r2SCAN+rVV10 predicts that yttrium- and cerium-doped Pca2_1 ZrO2 with the two dopants on 6.25% and 3.12% of the cation sites respectively and 1.56% of the O sites vacant for charge compensation (relaxed lattice parameters and positions (zero stress), one Zr29Y2CeO63 SQS, no configurational averaging) (remark: not checked against measurements) has an average high-frequency dielectric constant ε∞ of 5.03. r2SCAN+rVV10 gives tetragonal (P42/nmc) HfO2 with Al on 12.5% of the cation sites and compensating vacancies on 3.12% of the O sites, with the dopants clustered on neighbouring sites (Hf28Al4O62 supercell, cell shape and volume relaxed to zero stress) (remark: not checked against measurements; the tetragonal cell is distorted, and is tetragonal only on average) an average high-frequency dielectric constant ε∞ of 4.48. DFT-LDA predicts that barium-doped HfO2, monoclinic P21/c polymorph, 3.12% cation-site substitution, 1.56% of O sites vacant as compensation (relaxed lattice parameters and positions (zero stress), one Hf31BaO63 SQS, no configurational averaging) (remark: not checked against measurements) has an average high-frequency dielectric constant ε∞ of 4.97. GGA-PBEsol gives tetragonal (P42/nmc) ZrO2 with In on 6.25% of the cation sites and compensating vacancies on 1.56% of the O sites (clamped to the polar phase's (111) plane at +2% biaxial strain, in its own lowest orientation, one quasi-random Zr30In2O63 cell) (remark: not checked against measurements; the tetragonal cell is distorted, and is tetragonal only on average) an average high-frequency dielectric constant ε∞ of 5.44. r2SCAN+rVV10 predicts that Mg/W co-substituted Hf0.5Zr0.5O2 (monoclinic, P21/c) with cation fractions of 3.12% and 3.12%, respectively (relaxed lattice parameters and positions (zero stress), one Hf15Zr15MgWO64 SQS, no configurational averaging) (remark: not checked against measurements) has an average high-frequency dielectric constant ε∞ of 4.78. r²SCAN gives t-ZrO2 (space group P42/nmc) with uncompensated vacancies on 3.12% of the O sublattice (Zr32O62 supercell, cell shape and volume relaxed to zero stress) (remark: not checked against measurements) an average high-frequency dielectric constant ε∞ of 5.54. DFT-LDA gives the polar o-phase of HfO2 (space group Pca2_1) doped with W at 6.25% of cation sites and charge-balanced by vacancies on 3.12% of cation sites (relaxed lattice parameters and positions (zero stress), one Hf29W2O64 SQS, no configurational averaging) (remark: not checked against measurements) an average high-frequency dielectric constant ε∞ of 5.31. GGA-PBEsol predicts that Lu/Nb co-doped tetragonal HfO2 (P42/nmc) with 12.5% Lu and 12.5% Nb on the cation sites (relaxed lattice parameters and positions (zero stress), one Hf24Lu4Nb4O64 SQS, no configurational averaging) (remark: not checked against measurements) has an average high-frequency dielectric constant ε∞ of 5.28. HSE gives t-Hf0.5Zr0.5O2:Sm (P42/nmc) with 18.8% Sm on the cation sublattice and 4.69% charge-compensating V_O on the O sublattice (relaxed lattice parameters and positions (zero stress), one Hf13Zr13Sm6O61 SQS, no configurational averaging) (remark: not checked against measurements; the tetragonal cell is distorted, and is tetragonal only on average; nearer to cubic than to tetragonal) an average high-frequency dielectric constant ε∞ of 4.44. HSE gives Y/V co-doped tetragonal ZrO2 (P42/nmc) with 3.12% Y and 3.12% V on the cation sites (relaxed lattice parameters and positions (zero stress), one Zr30YVO64 SQS, no configurational averaging) (remark: not checked against measurements) an average high-frequency dielectric constant ε∞ of 4.74. r²SCAN gives tetragonal (P42/nmc) Hf0.5Zr0.5O2 with S on 6.25% of the anion sites (stress-free, one quasi-random Hf16Zr16O60S4 cell) (remark: not checked against measurements; the tetragonal cell is distorted, and is tetragonal only on average) an average high-frequency dielectric constant ε∞ of 5.19. GGA-PBEsol predicts that monoclinic (P21/c) Hf0.5Zr0.5O2 with Mn on 9.38% of the cation sites and compensating vacancies on 4.69% of the O sites (stress-free, one quasi-random Zr15Hf14Mn3O61 cell) (remark: not checked against measurements) has an average high-frequency dielectric constant ε∞ of 5.15. HSE gives tetragonal (P42/nmc) ZrO2 with N on 1.56% of the anion sites and F on 1.56% of the anion sites (Zr32O62NF supercell, cell shape and volume relaxed to zero stress) (remark: not checked against measurements) an average high-frequency dielectric constant ε∞ of 4.75. HSE predicts that polar orthorhombic (Pca21) ZrO2 with Nd on 6.25% of the cation sites and compensating vacancies on 1.56% of the O sites (stress-free, one quasi-random Zr30Nd2O63 cell) (remark: not checked against measurements) has an average high-frequency dielectric constant ε∞ of 4.63. r²SCAN predicts that tetragonal HfO2 in P42/nmc with Si at 3.12% of the cation sites and uncompensated O vacancies at 1.56% of the O sites (relaxed lattice parameters and positions (zero stress), one Hf31SiO63 SQS, no configurational averaging) (remark: not checked against measurements; the tetragonal cell is distorted, and is tetragonal only on average; the cell is held, and may deform if free) has an average high-frequency dielectric constant ε∞ of 4.80. r2SCAN+rVV10 predicts that monoclinic HfO2 of space group P21/c doped with Al (6.25% of cation sites) and Ti (3.12% of cation sites), compensated by vacancies on 1.56% of O sites (relaxed lattice parameters and positions (zero stress), one Hf29Al2TiO63 SQS, no configurational averaging) (remark: not checked against measurements) has an average high-frequency dielectric constant ε∞ of 4.52. r²SCAN predicts that Gd/Nb co-substituted HfO2 (monoclinic, P21/c) with cation fractions of 12.5% and 12.5%, respectively (relaxed lattice parameters and positions (zero stress), one Hf24Gd4Nb4O64 SQS, no configurational averaging) (remark: not checked against measurements) has an average high-frequency dielectric constant ε∞ of 4.74. DFT-LDA gives polar orthorhombic (Pca21) ZrO2 with Al on 6.25% of the cation sites and compensating vacancies on 1.56% of the O sites, with the dopants filling adjacent cation planes in turn, normal to the polar phase's b axis (stress-free, Zr30Al2O63 cell) (remark: not checked against measurements) an average high-frequency dielectric constant ε∞ of 5.34. HSE predicts that monoclinic (P21/c) ZrO2 with La on 12.5% of cation sites and F on 6.25% of anion sites (relaxed lattice parameters and positions (zero stress), one Zr28La4O60F4 SQS, no configurational averaging) (remark: not checked against measurements) has an average high-frequency dielectric constant ε∞ of 4.32. GGA-PBEsol predicts that Ce-substituted Hf0.5Zr0.5O2 with the tetragonal P42/nmc structure and an Ce cation fraction of 18.8% (relaxed lattice parameters and positions (zero stress), one Hf13Zr13Ce6O64 SQS, no configurational averaging) (remark: not checked against measurements; the tetragonal cell is distorted, and is tetragonal only on average) has an average high-frequency dielectric constant ε∞ of 5.88. HSE predicts that polar orthorhombic (Pca21) Hf0.5Zr0.5O2 with Ti on 18.8% of the cation sites (stress-free, one quasi-random Hf13Zr13Ti6O64 cell) (remark: not checked against measurements) has an average high-frequency dielectric constant ε∞ of 4.72. r²SCAN gives the polar Pca2₁ phase of ZrO2 with 6.25 cat.% Ce (relaxed lattice parameters and positions (zero stress), one Zr30Ce2O64 SQS, no configurational averaging) (remark: not checked against measurements) an average high-frequency dielectric constant ε∞ of 5.16. DFT-LDA gives monoclinic (P21/c) Hf0.5Zr0.5O2 with Pb on 3.12% of the cation sites and compensating vacancies on 1.56% of the O sites (stress-free, one quasi-random Zr16Hf15PbO63 cell) (remark: not checked against measurements) an average high-frequency dielectric constant ε∞ of 5.25. DFT-LDA predicts that t-Hf0.5Zr0.5O2:Be (P42/nmc) with 3.12% Be on the cation sublattice and 1.56% charge-compensating V_O on the O sublattice (epitaxially strained to the (111) plane of the polar phase at 0% biaxial strain, in its own lowest-energy orientation, single Zr16Hf15BeO63 SQS) (remark: not checked against measurements) has an average high-frequency dielectric constant ε∞ of 5.29.